According to PBE0-D3(BJ)//ωB97X-D3(BJ), the gas-phase electron-impact dissociative ionization e + C2H5I → CH2I⁺ + CH3 + 2e (parent molecule: iodoethane) has a thermodynamic threshold (T = 0 K) of 12.19 eV. According to B2GP-PLYP-D3(BJ)//ωB97X-D3(BJ), the gas-phase dissociative ionization e⁻ + Ru(EtCp)Et(CO)2 → Ru(EtCp)(CO)2⁺ (rearranged) + C2H5 + 2 e⁻ (remark: not checked against measurements) has a thermodynamic threshold (T = 0 K) of 8.95 eV. At the r2SCAN-D4//ωB97X-D3(BJ) level, the reaction Cr(OH)2(g) + e⁻ → Cr(OH)(g) + OH⁺(g) + 2e⁻ (remark: not checked against measurements) shows a thermodynamic threshold (T = 0 K) of 17.04 eV. At the r2SCAN-D4//ωB97X-D3(BJ) level, the gas-phase electron–BrF4 collision process yielding the BrF3⁺ fragment ion, a neutral F atom and 2 free electrons (remark: not checked against measurements) shows a thermodynamic threshold (T = 0 K) of 13.32 eV. At the r2SCAN-D4//ωB97X-D3(BJ) level, the gas-phase dissociative electron attachment e⁻ + iPr-amd → CH3CNCH(CH3)2 + NiPr⁻ (parent molecule: the neutral radical of the N,N'-diisopropylacetamidinato ligand) (remark: not checked against measurements) shows a thermodynamic threshold (T = 0 K) of 3.04 eV. At the PBE0-D3(BJ)//ωB97X-D3(BJ) level, the gas-phase dissociative ionization e⁻ + BH2(NHtBu) → BH(NHtBu) + H⁺ + 2 e⁻ (remark: not checked against measurements) shows a thermodynamic threshold (T = 0 K) of 17.93 eV. According to CCSD(T)//ωB97X-D3(BJ), the appearance of F⁺ from gaseous ClF3 under electron impact (co-products: ClF2 + 2 e⁻) (remark: not checked against measurements) has a thermodynamic threshold (T = 0 K) of 19.28 eV. According to r2SCAN-D4//ωB97X-D3(BJ), the gas-phase dissociative electron attachment e⁻ + RhCl(OH) → Rh(OH)⁻ + Cl (remark: not checked against measurements; a ground state's spin is unsure) has a thermodynamic threshold (T = 0 K) of 2.60 eV. According to CCSD(T)//ωB97X-D3(BJ), the gas-phase dissociative ionization e⁻ + Ta(O)Me3 → TaMe3⁺ + O + 2 e⁻ (remark: not checked against measurements) has a thermodynamic threshold (T = 0 K) of 15.00 eV. At the PBE0-D3(BJ)//ωB97X-D3(BJ) level, the gas-phase dissociative electron attachment e⁻ + GeHEt2 → GeHEt + C2H5⁻ (remark: not checked against measurements) shows a thermodynamic threshold (T = 0 K) of 2.39 eV. According to ωB97M-V//ωB97X-D3(BJ), the gas-phase dissociative ionization e⁻ + GaMe3 → GaMe2⁺ + CH3 + 2 e⁻ (remark: not checked against measurements) has a thermodynamic threshold (T = 0 K) of 9.12 eV. At the PBE0-D3(BJ)//ωB97X-D3(BJ) level, the reaction SnF3(OH)(g) + e⁻ → SnF3(g) + OH⁺(g) + 2e⁻ (remark: not checked against measurements) shows a thermodynamic threshold (T = 0 K) of 16.43 eV.